Relaxed structures from a DFT study of these cases:
- a regular Si-Si bond with added F near the interface of SiO2 on Si0.75Ge0.25(001) strained to Si
- a regular Si-Si bond near the interface of SiO2 on Si0.75Ge0.25(001) strained to Si

They can include metastable forms and reference structures, such as a clean host or a free molecule. Learned potentials proposed many of the starting structures, and made any amorphous part.

A periodic cell (FGe20H6O69Si113, charge +1), relaxed in HSE06:
209
Lattice="10.8886 0 0 0 10.8886 0 0.5327 0.1803 30.2467" pbc="T T T"
O 2.824 8.185 0.185
O 8.32 2.709 0.289
Si 1.671 7.09 0.623
Si 1.274 1.248 0.71
Si 4.391 4.096 0.653
Si 3.94 9.307 0.655
Si 7.25 1.557 0.785
Si 7.454 7.364 0.788
Si 9.149 9.078 0.764
Si 9.435 3.767 0.886
Si 2.819 5.407 1.865
Si 2.817 0.023 1.981
Si 8.309 5.513 1.995
Si 0.096 8.183 1.981
Si 5.583 8.192 1.958
Si 5.666 2.745 2.062
Si 8.296 10.835 2.096
Si 0.055 2.585 2.188
Si 4.202 1.389 3.329
Si 1.501 4.06 3.319
Si 4.201 6.77 3.266
Si 1.462 9.541 3.347
Si 6.98 4.137 3.398
Si 9.694 6.796 3.384
Si 6.853 9.545 3.407
Si 9.61 1.262 3.52
Si 2.865 8.165 4.647
Si 2.872 2.755 4.706
Ge 5.523 5.438 4.74
Si 8.294 8.184 4.701
Si 8.304 2.747 4.764
Ge 0.136 5.399 4.755
Ge 0.117 10.807 4.839
Ge 5.502 10.902 4.782
Ge 1.509 1.392 6.134
Si 4.181 4.075 6.148
Ge 1.528 6.83 6.117
Ge 6.935 6.837 6.124
Si 4.143 9.495 6.126
Ge 6.922 1.408 6.161
Si 9.649 4.051 6.162
Si 9.598 9.47 6.183
Si 11.002 2.722 7.533
Si 5.54 2.757 7.531
Si 2.86 5.445 7.522
Si 8.291 5.427 7.492
Si 10.995 8.15 7.513
Si 5.534 8.19 7.5
Si 2.833 10.87 7.508
Si 8.283 10.885 7.525
Si 4.169 1.382 8.837
Si 9.633 6.789 8.846
Si 9.626 1.371 8.888
Si 1.501 4.067 8.86
Si 6.939 4.089 8.873
Si 4.193 6.836 8.878
Si 1.464 9.517 8.86
Si 6.901 9.534 8.858
Si 2.866 2.739 10.23
Ge 10.984 5.401 10.224
Si 2.842 8.209 10.236
Si 8.281 8.167 10.174
Ge 5.506 10.907 10.225
Si 8.293 2.753 10.254
Ge 5.556 5.446 10.256
Ge 10.983 10.868 10.267
Ge 1.523 1.379 11.649
Ge 6.865 1.422 11.643
Si 4.194 4.074 11.645
Ge 1.49 6.803 11.61
Si 9.574 9.477 11.6
Si 4.141 9.583 11.647
Si 9.656 4.058 11.664
Ge 6.962 6.846 11.65
Si 10.933 8.126 12.947
Si 5.538 8.251 12.948
Si 8.213 10.85 12.924
Si 11.032 2.722 13.023
Si 2.854 5.421 12.999
Si 8.33 5.439 13.021
Si 5.505 2.776 13.096
Si 2.843 10.919 13.11
Si 9.595 1.287 14.209
Si 4.18 6.912 14.261
Si 1.386 9.457 14.282
Si 1.537 4.065 14.39
Si 6.984 4.106 14.384
Si 9.665 6.79 14.404
Si 6.825 9.595 14.365
Si 4.158 1.451 14.531
Si 8.371 2.663 15.634
Ge 5.68 5.662 15.645
Si 2.772 8.177 15.645
Si 8.353 8.309 15.633
Si 10.875 10.775 15.575
Ge 11.078 5.433 15.787
Ge 5.565 0.096 15.895
Si 3.002 2.992 15.943
O 1.017 0.942 16.282
Si 10.035 3.651 16.944
Ge 6.58 7.497 16.883
Si 3.856 9.712 17.009
Si 7.31 1.233 17.141
Si 4.196 4.623 17.077
Si 1.806 6.603 17.088
Si 9.399 9.789 17.095
Si 0.771 2.043 17.446
O 2.28 2.654 17.432
O 3.032 5.65 17.61
O 8.345 10.937 17.629
H 2.901 10.638 17.67
H 9.515 4.042 18.264
O 5.077 4.093 18.337
O 6.894 2.173 18.412
O 1.104 7.263 18.395
O 9.927 8.919 18.377
Si 5.199 8.67 18.539
O 11.191 1.241 18.768
Si 6.354 3.519 19.136
O 7.526 4.666 19.245
Si 10.661 7.709 19.177
O 9.684 6.398 19.307
O 5.917 9.894 19.348
F 7.339 7.202 19.414
O 4.688 7.593 19.644
Si 8.242 5.967 19.887
Si 10.969 1.306 20.369
O 5.868 3.135 20.609
O 11.105 8.245 20.627
O 9.391 1.274 20.766
O 0.74 2.687 20.838
Si 5.703 10.418 20.88
O 4.688 0.777 20.954
O 0.753 10.857 21.005
O 3.309 2.964 21.248
Si 4.702 7.645 21.278
O 7.107 10.934 21.433
Si 4.756 2.318 21.457
O 8.25 5.944 21.482
O 1.707 5.01 21.631
Si 10.977 9.513 21.626
O 3.209 7.262 21.742
O 5.098 9.16 21.707
Si 8.627 0.314 21.836
Si 1.841 3.388 21.783
O 9.396 9.781 21.849
O 5.77 6.613 21.909
Si 7.09 6.007 22.625
Si 2.442 6.106 22.566
O 5.244 2.403 22.992
O 0.781 9.186 23.034
O 6.87 4.5 23.131
O 8.676 0.99 23.287
O 1.529 2.85 23.265
O 3.571 5.284 23.382
O 1.418 6.741 23.627
O 7.547 6.96 23.838
H 1.856 3.299 24.049
Si 6.105 3.355 23.976
Si 0.65 8.05 24.177
O 9.999 7.666 24.406
Si 8.086 1.146 24.777
O 7.123 2.44 24.814
Si 3.869 5.067 24.946
O 5.141 4.093 25.03
Si 8.608 7.196 25.045
O 7.258 10.693 25.168
O 2.57 4.292 25.531
O 1.282 8.577 25.547
O 4.131 6.496 25.623
O 9.335 1.416 25.759
O 8.794 5.778 25.809
O 5.518 8.75 25.994
H 2.79 10.551 26.033
O 8.07 8.346 26.054
Si 6.942 9.503 26.225
O 0.743 2.661 26.439
Si 4.578 7.623 26.696
Si 2.127 9.401 26.656
Si 10.144 2.199 26.91
Si 2.002 3.569 26.865
O 3.257 8.377 27.247
O 9.347 3.568 27.276
Si 8.994 5.154 27.288
O 3.163 2.655 27.5
O 5.346 4.155 27.703
O 6.925 10.193 27.69
O 5.403 6.83 27.85
O 1.115 9.937 27.802
O 1.635 4.736 27.901
O 5.359 1.451 28.013
O 10.205 5.996 27.979
O 10.334 1.135 28.119
O 7.628 5.376 28.107
Si 4.575 2.839 28.257
Si 6.049 5.446 28.394
Si 6.148 0.242 28.753
Si 0.596 5.517 28.847
Si 11.024 10.726 28.816
O 9.926 9.697 29.427
O 1.401 6.73 29.539
H 7.708 7.314 29.601
O 5.105 10.201 29.57
O 7.218 0.945 29.726
O 4.362 3.151 29.835
O 10.925 4.471 29.928
H 2.339 2.352 29.953
O 5.794 5.347 29.995
O 0.941 0.312 30.129

A periodic cell (FGe20H6O69Si113, net moment 1 μB), relaxed in HSE06:
209
Lattice="10.8886 0 0 0 10.8886 0 0.5327 0.1803 30.2467" pbc="T T T"
O 2.822 8.188 0.183
O 8.315 2.711 0.285
Si 4.39 4.085 0.649
Si 1.675 7.089 0.625
Si 1.271 1.245 0.705
Si 3.939 9.309 0.655
Si 7.248 1.555 0.78
Si 7.45 7.363 0.788
Si 9.15 9.071 0.764
Si 9.427 3.765 0.897
Si 2.82 5.403 1.86
Si 2.814 0.025 1.98
Si 8.301 5.514 1.999
Si 0.096 8.179 1.982
Si 5.58 8.194 1.958
Si 5.662 2.739 2.06
Si 8.295 10.834 2.089
Si 0.05 2.577 2.187
Si 4.195 1.391 3.331
Si 1.494 4.061 3.313
Si 4.195 6.772 3.263
Si 1.457 9.544 3.346
Si 6.969 4.138 3.397
Si 9.689 6.798 3.385
Si 6.849 9.551 3.403
Si 9.602 1.262 3.52
Si 2.859 8.168 4.645
Si 2.865 2.761 4.703
Ge 5.515 5.443 4.739
Si 8.289 8.192 4.699
Si 8.296 2.751 4.761
Ge 0.133 5.402 4.752
Ge 0.111 10.811 4.838
Ge 5.499 10.907 4.781
Ge 1.499 1.402 6.131
Si 4.17 4.084 6.147
Ge 1.52 6.837 6.116
Ge 6.925 6.849 6.118
Si 4.137 9.501 6.122
Ge 6.914 1.417 6.161
Si 9.64 4.06 6.157
Si 9.59 9.479 6.183
Si 10.993 2.734 7.53
Si 5.531 2.77 7.529
Si 8.281 5.442 7.481
Si 2.852 5.456 7.523
Si 5.526 8.201 7.499
Si 10.986 8.16 7.511
Si 2.826 10.881 7.499
Si 8.275 10.897 7.526
Si 4.159 1.392 8.83
Si 9.618 6.801 8.839
Si 9.617 1.388 8.888
Si 1.488 4.081 8.859
Si 6.928 4.112 8.863
Si 4.184 6.849 8.879
Si 1.457 9.532 8.853
Si 6.891 9.546 8.858
Si 2.857 2.751 10.223
Si 8.28 2.782 10.243
Ge 10.967 5.418 10.219
Si 2.831 8.226 10.232
Si 8.273 8.181 10.173
Ge 5.495 10.922 10.221
Ge 5.55 5.463 10.258
Ge 10.979 10.883 10.26
Ge 1.515 1.397 11.647
Ge 6.851 1.458 11.622
Si 4.179 4.088 11.638
Ge 1.467 6.824 11.598
Si 9.566 9.501 11.592
Si 4.13 9.6 11.646
Si 9.636 4.084 11.666
Ge 6.949 6.87 11.656
Si 10.922 8.148 12.946
Si 8.192 10.882 12.89
Si 11.019 2.742 13.014
Si 2.837 5.448 12.976
Si 8.314 5.466 13.035
Si 5.524 8.279 12.954
Si 5.491 2.792 13.091
Si 2.835 10.937 13.111
Si 9.582 1.3 14.187
Si 4.173 6.906 14.244
Si 1.385 9.471 14.285
Si 6.841 9.636 14.338
Si 1.524 4.09 14.375
Si 6.946 4.135 14.387
Si 9.635 6.846 14.416
Si 4.151 1.463 14.539
Si 8.358 2.687 15.603
Ge 5.664 5.711 15.636
Si 2.785 8.186 15.635
Si 8.272 8.335 15.63
Si 10.852 10.783 15.566
Ge 11.057 5.459 15.766
Ge 5.571 0.103 15.893
Si 2.987 3.015 15.936
O 0.99 0.959 16.27
Si 10.008 3.678 16.925
Si 3.95 9.63 17.029
Si 7.309 1.276 17.131
Si 4.191 4.648 17.052
Si 1.792 6.618 17.067
Ge 6.804 7.248 17.074
Si 9.36 9.797 17.07
Si 0.745 2.062 17.429
O 2.252 2.673 17.417
O 3.01 5.659 17.596
O 8.35 10.984 17.623
H 2.997 10.532 17.736
H 9.459 4.08 18.233
O 5.047 4.113 18.335
O 6.93 2.26 18.391
O 1.068 7.264 18.372
O 9.902 8.938 18.363
Si 5.345 8.537 18.508
O 11.18 1.257 18.759
Si 6.341 3.581 19.131
Si 10.634 7.727 19.159
O 7.45 4.786 19.296
O 9.659 6.423 19.346
O 5.967 9.831 19.325
O 4.748 7.527 19.654
F 7.425 7.392 19.871
Si 8.234 6.024 19.992
Si 10.971 1.318 20.356
O 5.861 3.136 20.596
O 11.11 8.27 20.603
O 9.399 1.286 20.771
O 0.745 2.696 20.831
Si 5.736 10.375 20.837
O 4.717 0.741 20.907
O 0.761 10.876 21.002
O 3.315 2.91 21.264
Si 4.763 7.607 21.275
Si 4.774 2.276 21.429
O 7.121 10.929 21.413
O 1.748 5.001 21.61
O 8.312 5.799 21.583
Si 10.989 9.525 21.61
O 5.152 9.127 21.699
Si 8.631 0.319 21.828
Si 1.855 3.378 21.774
O 3.261 7.25 21.753
O 9.414 9.796 21.865
O 5.801 6.564 21.954
Si 2.472 6.097 22.55
Si 7.114 5.95 22.674
O 5.267 2.341 22.97
O 0.796 9.182 23.018
O 6.849 4.467 23.227
O 8.659 0.999 23.283
O 1.515 2.865 23.262
O 3.576 5.261 23.388
O 1.433 6.733 23.602
O 7.564 6.933 23.872
H 1.825 3.332 24.042
Si 6.073 3.288 23.999
Si 0.67 8.042 24.154
O 10.022 7.661 24.417
Si 8.083 1.118 24.778
O 7.081 2.378 24.86
Si 3.856 5.031 24.949
O 5.066 3.985 25.047
Si 8.637 7.175 25.057
O 7.292 10.642 25.166
O 2.527 4.312 25.539
O 1.315 8.569 25.522
O 4.167 6.45 25.633
O 9.334 1.405 25.757
O 8.836 5.753 25.814
O 5.54 8.717 25.995
H 2.815 10.539 26.049
O 8.095 8.311 26.086
Si 6.964 9.468 26.232
O 0.745 2.64 26.445
Si 2.144 9.38 26.648
Si 4.596 7.592 26.693
Si 10.145 2.178 26.91
Si 1.997 3.559 26.867
O 3.271 8.348 27.235
O 9.357 3.549 27.293
Si 9.012 5.137 27.295
O 3.177 2.652 27.479
O 5.368 4.144 27.701
O 6.928 10.177 27.69
O 1.123 9.909 27.792
O 1.635 4.707 27.927
O 5.414 6.817 27.864
O 5.362 1.439 28.004
O 10.215 5.984 27.992
O 10.336 1.107 28.112
O 7.643 5.367 28.107
Si 4.584 2.832 28.245
Si 6.066 5.433 28.399
Si 6.151 0.233 28.748
Si 11.036 10.702 28.808
Si 0.603 5.507 28.863
O 9.937 9.679 29.424
O 1.411 6.727 29.536
H 7.705 7.315 29.6
O 5.106 10.199 29.568
O 7.22 0.944 29.716
O 4.361 3.146 29.822
H 2.334 2.352 29.949
O 10.929 4.475 29.951
O 5.809 5.33 29.998
O 0.957 0.3 30.113

A periodic cell (FGe20H6O69Si113, charge -1), relaxed in HSE06:
209
Lattice="10.8886 0 0 0 10.8886 0 0.5327 0.1803 30.2467" pbc="T T T"
O 2.825 8.191 0.178
O 8.314 2.714 0.28
Si 4.395 4.083 0.639
Si 1.679 7.091 0.623
Si 1.272 1.249 0.699
Si 3.943 9.312 0.652
Si 7.249 1.554 0.777
Si 7.452 7.367 0.788
Si 9.156 9.074 0.762
Si 9.423 3.768 0.9
Si 2.824 5.404 1.855
Si 2.814 0.029 1.976
Si 8.299 5.517 2.001
Si 0.098 8.181 1.981
Si 5.581 8.198 1.958
Si 5.662 2.74 2.055
Si 8.297 10.836 2.087
Si 0.047 2.578 2.185
Si 4.194 1.396 3.33
Si 1.493 4.065 3.309
Si 4.195 6.775 3.262
Si 1.456 9.549 3.345
Si 6.964 4.142 3.397
Si 9.687 6.803 3.385
Si 6.848 9.557 3.402
Si 9.6 1.266 3.521
Si 2.858 8.174 4.645
Si 2.863 2.767 4.703
Ge 5.513 5.449 4.742
Si 8.287 8.199 4.7
Si 8.293 2.757 4.763
Ge 0.132 5.407 4.752
Ge 0.11 10.817 4.84
Ge 5.498 10.914 4.782
Ge 1.496 1.411 6.133
Si 4.165 4.092 6.149
Ge 1.516 6.845 6.118
Ge 6.922 6.858 6.121
Si 4.134 9.509 6.124
Ge 6.91 1.426 6.165
Si 9.637 4.068 6.159
Si 9.586 9.488 6.186
Si 10.989 2.744 7.534
Si 5.527 2.78 7.532
Si 2.848 5.465 7.528
Si 8.279 5.452 7.485
Si 5.523 8.21 7.504
Si 10.981 8.169 7.514
Si 2.824 10.89 7.502
Si 8.272 10.906 7.531
Si 4.154 1.404 8.835
Si 9.614 6.812 8.846
Si 9.611 1.401 8.893
Si 1.481 4.093 8.865
Si 6.923 4.125 8.866
Si 4.181 6.859 8.885
Si 1.451 9.544 8.855
Si 6.886 9.557 8.865
Si 2.851 2.764 10.229
Si 8.274 2.796 10.248
Ge 10.962 5.431 10.231
Si 2.824 8.239 10.235
Si 8.267 8.191 10.182
Ge 5.491 10.938 10.229
Ge 5.548 5.476 10.267
Ge 10.975 10.896 10.265
Ge 6.848 1.476 11.63
Si 4.174 4.099 11.646
Ge 1.465 6.839 11.608
Si 9.562 9.514 11.598
Si 4.121 9.614 11.648
Ge 1.507 1.412 11.656
Si 9.623 4.101 11.678
Ge 6.942 6.884 11.672
Si 8.182 10.894 12.895
Si 11.009 2.758 13.024
Si 2.844 5.47 12.986
Si 10.913 8.158 12.954
Si 5.509 8.298 12.959
Si 5.49 2.812 13.103
Si 8.305 5.479 13.058
Si 2.828 10.951 13.118
Si 9.568 1.314 14.197
Si 4.189 6.911 14.265
Si 1.377 9.484 14.29
Si 6.839 9.646 14.341
Si 1.518 4.116 14.376
Si 6.91 4.174 14.419
Si 9.604 6.891 14.435
Si 4.147 1.479 14.546
Si 8.336 2.709 15.605
Si 2.791 8.204 15.633
Si 10.832 10.782 15.571
Ge 5.723 5.817 15.693
Si 8.183 8.312 15.669
Ge 11.039 5.485 15.763
Ge 5.559 0.103 15.894
Si 2.994 3.05 15.933
O 0.977 0.956 16.271
Si 9.998 3.695 16.919
Si 4.22 4.691 17.035
Si 7.298 1.28 17.131
Si 1.792 6.632 17.059
Si 4.003 9.579 17.057
Si 9.325 9.78 17.052
Ge 7.104 7.009 17.307
Si 0.74 2.077 17.413
O 2.247 2.689 17.401
O 8.352 0.11 17.617
O 3.004 5.666 17.585
H 3.054 10.47 17.787
H 9.459 4.089 18.234
O 5.052 4.126 18.326
O 6.914 2.251 18.4
O 1.065 7.272 18.367
Si 5.482 8.45 18.446
O 9.891 8.936 18.353
O 11.187 1.285 18.758
Si 6.323 3.571 19.145
Si 10.628 7.731 19.153
O 5.993 9.8 19.303
O 7.445 4.731 19.406
O 9.685 6.42 19.399
O 4.809 7.484 19.621
Si 8.222 6.042 19.981
F 7.482 7.464 20.06
Si 10.945 1.331 20.346
O 5.791 3.097 20.587
O 11.125 8.297 20.588
O 9.37 1.277 20.745
Si 5.735 10.333 20.803
O 4.694 0.686 20.904
O 0.689 2.711 20.853
O 0.746 10.902 21.01
Si 4.793 7.567 21.231
O 3.263 2.833 21.3
Si 4.737 2.219 21.427
O 7.099 10.92 21.414
O 1.756 4.988 21.593
O 8.329 5.761 21.587
Si 10.983 9.54 21.598
O 3.28 7.224 21.707
O 5.171 9.085 21.68
Si 8.611 0.312 21.807
Si 1.819 3.367 21.784
O 9.407 9.798 21.864
O 5.794 6.516 21.961
Si 2.483 6.093 22.516
Si 7.125 5.912 22.654
O 5.248 2.302 22.967
O 0.786 9.196 23.013
O 6.846 4.434 23.229
O 8.649 1.002 23.265
O 1.458 2.897 23.285
O 3.569 5.252 23.378
O 1.446 6.742 23.567
O 7.56 6.897 23.869
Si 6.057 3.258 23.983
H 1.789 3.373 24.05
Si 0.672 8.038 24.127
O 10.028 7.645 24.405
Si 8.084 1.113 24.76
O 7.06 2.353 24.862
Si 3.858 5.024 24.932
O 5.047 3.955 25.035
Si 8.64 7.154 25.037
O 7.316 10.627 25.164
O 2.521 4.335 25.547
O 1.314 8.554 25.506
O 4.19 6.439 25.617
O 9.339 1.414 25.736
O 8.852 5.739 25.807
O 5.548 8.716 25.994
H 2.817 10.524 26.037
O 8.1 8.288 26.076
Si 6.979 9.454 26.225
O 0.754 2.64 26.447
Si 2.146 9.363 26.63
Si 4.606 7.583 26.678
Si 10.151 2.174 26.895
Si 2.006 3.561 26.866
O 3.274 8.331 27.218
O 9.365 3.542 27.296
Si 9.025 5.131 27.288
O 3.194 2.651 27.462
O 5.393 4.135 27.691
O 6.941 10.165 27.686
O 1.129 9.893 27.78
O 1.65 4.69 27.948
O 5.422 6.81 27.854
O 5.373 1.432 27.995
O 10.232 5.976 27.98
O 10.34 1.092 28.09
O 7.659 5.37 28.106
Si 4.6 2.827 28.232
Si 6.08 5.43 28.39
Si 6.163 0.225 28.74
Si 11.045 10.695 28.794
Si 0.611 5.504 28.865
O 9.947 9.678 29.421
O 1.417 6.729 29.532
H 7.706 7.321 29.599
O 5.114 10.196 29.562
O 7.227 0.941 29.71
O 4.37 3.146 29.807
H 2.336 2.367 29.953
O 10.925 4.484 29.957
O 5.817 5.327 29.989
O 0.972 0.306 30.09
